{"compound": "boron at the (11-23)[1-100] symmetric tilt grain boundary in hcp ruthenium", "system": "one solute atom per 0.83 nm²", "method": "r²SCAN", "remark": "this method missed its lab check", "lowest segregation energy, referenced to an interstitial site in bulk Ru (negative values favour segregation) [eV]": -2.09}
{"compound": "B segregant at the Ti-terminated Ru(0001)/TiN(111) coincidence interface", "system": "one solute atom per 1.01 nm², matched at 16:13 surface cells, rotated by 13.9°, TiN strained by 0.3% and 0.3%", "method": "RPBE", "remark": "not checked against measurements; an idealized interface, with no sites tried inside the TiN", "lowest segregation energy, referenced to an interstitial site in bulk Ru (negative values favour segregation) [eV]": -1.01}
{"compound": "O at the coincidence interface of Ru(0001) with N-terminated WC-type TaN(0001)", "system": "substituting on the most compressed Ru site, one solute atom per 1.01 nm², matched at 16:13 surface cells, rotated by 13.9°, TaN strained by 2.2% and 2.2%", "method": "r²SCAN", "remark": "not checked against measurements; an idealized interface, with no sites tried inside the TaN", "energy of the segregated solute minus that of the solute on an interstitial site in bulk Ru [eV]": -1.61}